{"compound": "L21 Ni2HfSn", "system": "r2SCAN structure", "method": "r²SCAN + spin-orbit coupling + Boltzmann transport with a constant relaxation time", "remark": "the same calculation in r2SCAN missed its lab check on Hall coefficients for a constant mean free path", "initial slope dρ_H/dB of the ordinary Hall resistivity at 295 K (negative if electron-like) [×10⁻¹⁰ m³/C]": 1.95}
{"compound": "tetragonal niobium arsenide", "space_group": "#109", "system": "freestanding 1.21 nm (100) film, 7 atomic layers", "method": "PBEsol on rescaled r²SCAN geometries", "remark": "this method missed its lab check on elements' work functions", "work function [eV]": 4.61}
{"compound": "elementary step Pt(CH2CHCH2)(CH2CCH2)* + * → Pt(CH2CHCH2)* + CH2CCH2* on Pt(111)", "method": "harmonic transition-state theory on optB88-vdW//rev-vdW-DF2", "remark": "the same calculation in rev-vdW-DF2 missed its lab check on barriers; the saddle has no imaginary mode on a rigid slab", "200 °C forward rate constant, log10(k/s⁻¹)": 9.0, "300 °C forward rate constant, log10(k/s⁻¹)": 9.6, "400 °C forward rate constant, log10(k/s⁻¹)": 10.1, "log10 of the site-normalized backward rate constant in s⁻¹ at unit coverages, 300 °C": 9.4}
{"compound": "D019 Mg3Sn", "system": "r2SCAN structure", "method": "LAK", "Sharvin conductance per unit area through the (0001) plane [×10¹⁵ S/m²]": 0.752, "Sharvin conductance per unit area through the (10-10) plane [×10¹⁵ S/m²]": 0.629, "Sharvin conductance per unit area through the (11-20) plane [×10¹⁵ S/m²]": 0.636, "Sharvin conductance per unit area through the (10-11) plane [×10¹⁵ S/m²]": 0.703}
{"compound": "gas-phase reaction SnH3(NiPr2) → SnH3 + NiPr2", "method": "a collision-limit estimate on PBE0-D3(BJ)", "remark": "not checked against measurements", "maximum possible log10 k∞ at 200 °C, k∞ in s⁻¹": -6.6, "maximum possible log10 k∞ at 300 °C, k∞ in s⁻¹": -2.2, "maximum possible log10 k∞ at 400 °C, k∞ in s⁻¹": 0.9}
{"compound": "wurtzite gallium nitride", "system": "C_Ga defect, in the growth that favours it most, with chemical potentials relative to the elements of 0 eV for C and -0.27 eV for Ga", "method": "r²SCAN with HSE06 band edges + a hydrogenic model with r²SCAN's band mass", "remark": "not checked against measurements", "formation energy at the VBM for charge state 0 [eV]": 5.83}
{"compound": "gas-phase dissociation InMe(SH) → In(SH) + CH3", "method": "B2GP-PLYP-D3(BJ)//ωB97X-D3(BJ)", "remark": "not checked against measurements", "BDE at 0 K [eV]": 0.72}
{"compound": "AlN(0001) with 75% of the surface Al atoms bearing NH2 and 25% bearing NH3", "system": "reaction Mo(PhEt)2 → Mo(PhEt)* + PhEt (Mo(PhEt)2 = bis(ethylbenzene)molybdenum), 1.00 nm² cell, gas at 10 Pa", "method": "transition-state theory on HSE06-D3(BJ)//r²SCAN+rVV10", "remark": "r2SCAN+rVV10 missed its lab check on sticking probabilities; a lower path may exist; from a constrained structure, not a true saddle; the polar slab has an unscreened field; with estimated vibrations", "Arrhenius activation energy of the surface reaction starting from the adsorbed state at 250 °C [eV]": 1.53, "common logarithm of the forward reaction rate coefficient (per second, from the adsorbed state) at 250 °C": -3.7}